First-principles data

We ran PBE on the (11-20) surface of GaAlPSb (R3m) (6.2 Å film) and found that its electron affinity (EA) is 4.84 eV.

We ran PBE on a RuNiSi2(110) slab (P4/mmm) (6.2 Å thick film) and found that its DOS within ~0.2 eV of EF is 0.508 states/eV per atom.

We ran PBEsol on a Pb3GeSn2(010) slab (Imm2) (7.0 Å thick film) and found that its specific surface energy is 0.50 J/m².

When O-site N in Cu2O (Cmme) (12.5% N doping, +2.4% biaxial strain in the (110) plane) is calculated with PBE (remark: doubtful), the a-axis lattice constant is 5.797 Å.

We ran PBE on Co-site Ru in B2 CoSi (sublattice concentration 1/16) and found that its DOS within ~0.4 eV of EF is 0.627 states/eV per atom, its electron spin polarization in an energy window around EF is -31.05 % and its maximum local spin moment is 0.731 μ_B.

We ran PW91 on SrSnP (P4/nmm) (remark: doubtful: it includes the strain energy of another functional's geometry) and found that its formation energy is -0.83 eV per atom.

When a ScInN2(11-20) slab (R-3m) (9.9 Å thick film) is calculated with PBE, the specific surface energy is 1.90 J/m².

When Y2Ga2AlInN6 (P1) is calculated with revPBE, the formation energy is -0.90 eV per atom.

We ran PBEsol on a WMoN2(100) slab (Imm2) (8.5 Å thick film) and found that its specific surface energy is 2.18 J/m².

When a MoGeSi(110) slab (I4mm) (11.6 Å thick film) is calculated with PBE, the electron work function is 4.18 eV.

We ran PBE on As-site C in InAlPAs (P3m1) (sublattice concentration 1/9) and found that its ΔE_sub is 2.18 eV.

We ran PBEsol on a neutral Si vacancy defect in YSi2 (P6/mmm) (24-atom cell, Y-rich growth conditions) and found that its formation energy E_f is -1.33 eV.

When PbSnO2 (P4mm) is calculated with HSE06@PBE, the computed band gap Eg is 1.23 eV.

When the (110) surface of TiW6 (C2/m) (8.6 Å film) is calculated with SevenNet-l3i5 (machine-learned potential), the specific surface energy is 4.01 J/m².

When BiSbS2Br2 (Pmn21) is calculated with r2SCAN+D3(BJ) (remark: doubtful: it includes the strain energy of another functional's geometry), the formation energy is -0.71 eV per atom.

When FeCoNi2 (P4mm) is calculated with PET-OMat-S (machine-learned potential), the C44 is 97.73 GPa, the Voigt-Reuss-Hill Poisson ratio ν_VRH is 0.318, the longitudinal sound speed in the polycrystalline material is 5.588 km s⁻¹, the transverse wave speed cT in a polycrystalline solid is 2.886 km s⁻¹ and the Debye temperature from elastic constants is 432.3 K.

We ran PBE on the (10-10) surface of NiAu (R-3m) (6.5 Å film) and found that its electron work function is 5.17 eV.

When Sb-site Se in Ga3As2Sb (P3m1) (sublattice concentration 1/4) is calculated with RPBE (remark: doubtful: it includes the strain energy of another functional's geometry), the ΔE_sub is -0.43 eV.

When the (110) surface of PbGe (F-43m) (6.8 Å film) is calculated with PBE, the electron work function is 4.55 eV.

When the (010) surface of SnGeSb2Te5 (Cm) (12.4 Å film) is calculated with HSE06, the valence band maximum below the vacuum level is 4.81 eV.

When a TiAu2(001) slab (I4/mmm) (16.9 Å thick film) is calculated with PBEsol, the electron work function is 5.24 eV.

We ran HSE06@PBE on a zinc-blende SnC(110) slab (F-43m) (3.6 Å slab, dangling bonds saturated with H) and found that its computed band gap Eg is 3.78 eV.

We ran SevenNet-l3i5 (machine-learned potential) on FeRu (C2/m) and found that its volume per atom is 12.3 Å³ per atom.

When Hf3ZrMo2N6 (R3) is calculated with PBEsol, the volume per atom is 11.1 Å³ per atom.